In diffusion along the Σ5 (310)[001] symmetric tilt grain boundary in fcc Cu by r2SCAN (remark: this method missed its lab check) → relative stability of substitutional In (energy above the lowest-energy In state there) 0.00 eV, relative stability of the In_Cu–V_Cu pair (energy above the most stable In state there) 0.41 eV, relative energy of the In interstitial or interstitialcy, referenced to the most stable In state there 0.26 eV